## Al$_{3}$N$_{4}$Ti(110) [Pm-3m, cubic], top layer a half layer of Al$_{2}$N$_{2}$, then AlTiN$_{2}$
r2SCAN results
tensile surface stress averaged over directions: 3.0 N/m